Calculated properties

compound; space group; system; method; remark; result; experiment
AlLuLa2O6; P-6m2, no. 187; -; DFT-r2SCAN; -; harmonic mean of the directional hole effective masses 2.173 m_e; -
orthorhombic chromium vanadate; -; +1.6% isotropic strain within the (010) plane; DFT-PBEsol; not the ground state; "harmonic mean of the directional hole effective masses 1.782 m_e; maximum site-projected spin moment 2.682 Bohr magnetons; strain-induced change in total energy 3.583 meV atom⁻¹; direction-averaged in-plane stress σ_ip (positive for tension) 3.354 GPa"; unstrained CrVO4 (Cmcm): ordered moment 2.1 μB (for Cr, 4.2 K)
ordered In0.6Al0.4Sb; C2, no. 5; in the Ga3Al2Sb5 lattice; DFT-r2SCAN; -; harmonic mean of the directional hole effective masses 0.164 m_e; -
ordered Ba0.5Sr0.5Hf0.5Ti0.5O3; P4/nmm, no. 129; -2.25% (001) biaxial strain, out-of-plane dimension fixed; DFT-PBE; doubtful; harmonic mean of the directional hole effective masses 1.419 m_e; -
ordered WS1.5Te0.5; Imm2, no. 44; -; optB88-vdW; -; harmonic mean of the directional hole effective masses 1.348 m_e; -
W4SeS7; Cm; -3% biaxial strain in the (100) plane, other dimensions held; r²SCAN+rVV10; -; harmonic mean of the directional hole effective masses 0.784 m_e; -
monoclinic zirconia; -; -; AM05; doubtful; harmonic mean of the directional hole effective masses 3.259 m_e; -
KMnCO3F; P-6m2; -; DFT-r2SCAN; "not the ground state; doubtful"; harmonic mean of the directional hole effective masses 2.115 m_e; -
cubic barium titanate; Pm-3m, no. 221; +1.5% isotropic strain within the (001) plane; DFT-PBEsol; doubtful; harmonic mean of the directional hole effective masses 1.122 m_e; -
WSSe; P-6m2; -; LDA+SOC; doubtful; harmonic mean of the directional hole effective masses 0.552 m_e; -
TiSiC2; R3m, no. 160; -; AM05; -; harmonic mean of the directional hole effective masses 1.394 m_e; -
ZrHf2S6; C2/m, no. 12; -; PBE+D3(BJ); -; harmonic mean of the directional hole effective masses 0.650 m_e; -
ScGe2TaO6; Pmm2, no. 25; -; DFT-PBEsol; -; harmonic mean of the directional hole effective masses 0.638 m_e; -
ordered HfSn0.5Si0.5O4; I-4m2, no. 119; -; DFT-PBE; -; harmonic mean of the directional hole effective masses 3.572 m_e; -
GaBe2N2Cl; P-6m2, no. 187; in the Be2LuN2Cl lattice; DFT-PBE; doubtful; harmonic mean of the directional hole effective masses 0.888 m_e; -
Ti2SnPbO6; P4/mmm, no. 123; -; revTPSS; -; harmonic mean of the directional hole effective masses 0.375 m_e; -
ordered Ge0.25Si0.75O2; Immm, no. 71; -; optB88-vdW; -; harmonic mean of the directional hole effective masses 1.328 m_e; -
cubic perovskite potassium nickel trifluoride; Pm-3m, no. 221; -1.2% axial strain in the [110] direction; mBJ; doubtful; harmonic mean of the directional hole effective masses 8.820 m_e; -
SnGe4S5; R3m; -; revPBE; -; harmonic mean of the directional hole effective masses 0.216 m_e; -
K5SCl3; P-62m, no. 189; -; DFT (LDA); doubtful; harmonic mean of the directional hole effective masses 1.751 m_e; -
ordered Sc0.5In0.5N; P4/mmm, no. 123; -; DFT-PBEsol; doubtful; harmonic mean of the directional hole effective masses 0.516 m_e; -
Ga2ScYO6; P-3m1, no. 164; -1.5% isotropic strain within the (10-10) plane; DFT-r2SCAN; -; "harmonic mean of the directional hole effective masses 1.174 m_e; strain-induced change in total energy 4.744 meV atom⁻¹; direction-averaged in-plane stress σ_ip (positive for tension) -4.287 GPa"; -
RbNa5S6; Amm2; -1.5% biaxial strain in the (010) plane; WC; -; "harmonic mean of the directional hole effective masses 1.420 m_e; strain-induced change in total energy 1.550 meV atom⁻¹; direction-averaged in-plane stress σ_ip (positive for tension) -0.700 GPa"; -
Ca2SbTaO6; I4/m; at 4 GPa; r²SCAN+D3(BJ); -; harmonic mean of the directional hole effective masses 0.358 m_e; -
CdPO3; R3, no. 146; -1.2% axial strain in the [0001] direction; DFT-PBEsol; doubtful; harmonic mean of the directional hole effective masses 5.226 m_e; -
PbCdO2; P4mm; -; DFT (LDA); doubtful; harmonic mean of the directional hole effective masses 0.666 m_e; -
SnZrBa2O6; Fm-3m, no. 225; -; mBJ; doubtful; harmonic mean of the directional hole effective masses 1.415 m_e; -
TiSiO4; P2/c; at 16 GPa; rVV10; doubtful; harmonic mean of the directional hole effective masses 1.553 m_e; -
AlNiLa2O6; C2/m, no. 12; -; optB88-vdW; doubtful: the gap is so narrow that the bands may be inverted; harmonic mean of the directional hole effective masses 2.433 m_e; -
Li2PbMgP2O8; P-3; on the lattice of Li2BaMgP2O8; revPBE+D3(BJ); doubtful; harmonic mean of the directional hole effective masses 4.555 m_e; -
Sr2HfZrO6; Pmm2; at 6 GPa; optB88-vdW; doubtful; harmonic mean of the directional hole effective masses 1.232 m_e; -
ordered Ge0.1875Si0.8125; Cm, no. 8; +1.6% isotropic strain within the (001) plane; GLLB-SC; -; harmonic mean of the directional hole effective masses 0.206 m_e; -